formula & space group & case & method & remark & result \\
\hline
In6BiPt3 & Cm, monoclinic & - & DFT (PBEsol) & - & DOS within ~0.4 eV of E_F 0.352 states/eV per atom; highest phonon frequency at q = 0 for the cell used in the calculation 206.5 1/cm \\
V4Ni & C2/m, monoclinic & -3% biaxial strain in the (001) plane & DFT-LDA & - & DOS within ~0.2 eV of E_F 1.301 states/eV per atom \\
orthorhombic PdSi & - & -2.4% uniaxial strain along [001] & HSE06 hybrid DFT & without LO-TO splitting & ω_max(Γ) 390 1/cm \\
CaCdH2O2F2 & Pm & - & HISS & doubtful: it includes the strain energy of another functional's geometry & energy of mixing ΔE_mix (reference states: CaHOF and CdHOF, both in space group Pmn21) -0.792 meV atom⁻¹ \\
RbPBr6 & C2/m, monoclinic & on the lattice of RbPCl6 & HSE06 hybrid DFT & doubtful & theoretical minimum vertical band gap 1.614 eV \\
CdZn4Se5 & R3m, rhombohedral & -0.75% biaxial strain in the (0001) plane & r2SCAN meta-GGA & - & volume per atom 23.6 Å^3/atom \\
MoIrNiZn & I-4m2, tetragonal & - & DFT (PBEsol) & - & volume per atom 13.2 Å^3/atom \\
CaRuO4F & C2/m & - & HSE06 hybrid DFT & - & volume per atom 17.3 Å^3/atom \\
WMo6 & R-3m, rhombohedral & - & r2SCAN meta-GGA & - & mass per unit volume 11.49 g/cm3; mean distance to the closest neighbouring atom 2.730 angstrom; unit-cell edge length a 4.460 angstrom; c-axis length 19.11 angstrom; W-site bond length averaged over the 8 nearest neighbours 2.731 angstrom \\
NaGaO2 & R-3m & - & B3LYP & - & theoretical band-gap energy 2.92 eV \\
CaRhMnSi2 & I-4m2 & - & PBEsol+SOC & - & DOS within ~0.2 eV of E_F 0.459 states/eV per atom; highest spin moment of any atom 2.529 μ_B; largest single-atom μ_orb (magnitude) 0.028 μ_B \\
TlGaSSe & C2/m & - & r²SCAN+rVV10 & - & E_form -0.42 eV/atom \\